BaMg3(0001) surface [P6_3/mmc], film 10.7 angstroms in thickness by PBEsol → density of states within about 0.2 eV of the Fermi level 1.025 states/eV per atom
Sc3CuAl2(101) surface [P4/mmm], film 15.3 angstroms in thickness by r²SCAN → density of states within about 0.2 eV of the Fermi level 0.623 states/eV per atom
U3Al2Si3 [I4cm] by PBEsol → density of states within about 0.4 eV of the Fermi level 1.775 states/eV per atom, spin polarisation near the Fermi level 15.46 %, largest spin moment on one atom 1.302 μB
Pt4Ag(10-11) surface [R-3m], film 9.5 angstroms in thickness by PET-MAD-S 1.6 (machine-learned potential) → surface energy 1.75 J/m²
NbCrCo [Amm2], neutral Cr vacancy (VCr) (site 2 of 3), 36-atom supercell by r²SCAN → density of states within about 0.4 eV of the Fermi level 1.170 states/eV per atom
TaMoS4 [Pmma], sheet, 3 layers by HSE06+D3(BJ) → computed band gap 0.00 eV
Cr2MnZnF8 [C2/m], (100) surface, 10.2 Å film by HSE06 (remark: not the ground state) → largest spin moment on one atom 4.408 μB
Hg2ZnSe3 [P3m1], Cl-for-Se substitution (ClSe) (next to 4 Hg), site fraction 1/12 by LDA (remark: doubtful: it includes the strain energy of another functional's geometry) → substitution energy -0.09 eV
Ca2Ag4ZnAl3 [P-4m2], neutral Ag vacancy (VAg) (site 3 of 3), 30-atom supercell, referenced to the pure elements by r2SCAN+rVV10 → defect formation energy 0.97 eV
VIrCuGa, (110) film, about 10 Å thick, with Ag for the outermost Cu by r²SCAN → density of states within about 0.2 eV of the Fermi level 0.430 states/eV per atom, spin polarisation near the Fermi level -48.68 %, largest spin moment on one atom 1.686 μB
W3MoS2Se6 [P-6m2], neutral interstitial Mo (Mo_i), 36-atom supercell, referenced to the pure elements by r2SCAN+rVV10 → defect formation energy 3.03 eV
ZrNi2Si2 [I4/mmm], Li-for-Si substitution (LiSi), site fraction 1/10 by PBEsol → substitution energy 2.59 eV
Nb2F5 [Im-3m], neutral F vacancy (site 1 of 2), 42-atom cell, Nb-rich by PBEsol → defect formation energy 1.16 eV
MgCdZnSe3 [P3m1], P substituting for Se (next to 1 Cd and 3 Mg), 1 in 12 by HSE12s → computed gap between filled and empty levels 0.000 eV
Ag4SnSe5, (001) film, about 8 Å thick, with Ti for the outermost Sn by HSE06 → work function 6.10 eV
CrTi2ZrN4 [R3m], (11-20) surface, 6.1 Å film by r²SCAN → net moment 0.37 μB per atom